Computed values

We ran r²SCAN on ZnNa2GeO4 (Pc) and found that its B0 is 78 GPa. When PtPbTe (P2_13) is calculated with r²SCAN, the calculated energy gap is 0.0 eV.